Calculated properties

We ran RPBE ΔSCF on r²SCAN+rVV10 geometries on a surface Ru atom (bonded to 9 Ru, and to O of the adsorbate; level with the adsorbate-free surface's top heavy atom; one of 3 alike) beside intact adsorbed Ru(acac)3 on uncovered (0001) face of ruthenium (coverage = 0.63/nm2) (remark: its lab check passed, but had no case like this; partly dissociated, with a bond stretched by over 18%) and found that its Ru 3d5/2 core-level binding energy relative to E_F (calibrated against one experimental peak) is 279.90 eV and its ΔBE(Ru 3d5/2) vs. the substrate peak is -0.09 eV.